Simulation summary

With r2SCAN+rVV10, we obtain for CsPbBr3(110) [Pm-3m]/ScAlN2(010) [Pmc21] [wurtzite (10-10)] a work of separation per unit area of 1.18 J/m², a minimum interfacial distance of 2.30 Å and an interface dipole Δ of 1.64 eV.
Calculations on Ta2C(01-11) [P-3m1]/Bi2O2Te(103) [I4/mmm] with r2SCAN+rVV10 (remark: this method failed a lab check: work of separation) yield a work of separation per unit area of 2.23 J/m².
Calculations on rock-salt LaO in Fm-3m with r2SCAN yield a formation energy per atom of -3.06 eV/atom.
Calculations on HfB12(100) [Fm-3m]/TiGa3(112) [I4/mmm] with r2SCAN+rVV10 yield a work of separation per unit area of 3.33 J/m², a minimum interfacial distance of 2.16 Å and a V_CPD of 0.612 eV.
With r2SCAN+rVV10, we obtain for Pd4Se(100) [P-421c]/Au(111) [Fm-3m] a work of separation per unit area of 2.97 J/m², a minimum interfacial distance of 2.70 Å and a V_CPD of -0.412 eV.
With HSE06 with spin–orbit coupling, we obtain for an AlxGa1−xSb (x = 0.25)/InxGa1−xSb (x = 0.1875) heterostructure on GaSb(110) a conduction-band edge of In0.1875Ga0.8125Sb above that of Al0.25Ga0.75Sb of -0.246 eV, a valence-band edge of Al0.25Ga0.75Sb above that of In0.1875Ga0.8125Sb of -0.188 eV, a computed band gap Eg of Al0.25Ga0.75Sb of 0.886 eV and a computed band gap Eg of In0.1875Ga0.8125Sb of 0.452 eV.
With r2SCAN+rVV10, we obtain for Sr3SiO5(110) [P4/ncc]/SrCO3(101) [Pnma] a work of separation per unit area of 0.775 J/m², a minimum interfacial distance of 2.26 Å and an interface dipole Δ of 0.142 eV.
Calculations on PdSb2(110) [Pa-3]/ZnS(110) [F-43m] with r2SCAN+rVV10 yield a minimum interfacial distance of 2.46 Å and an interface dipole Δ of -0.315 eV.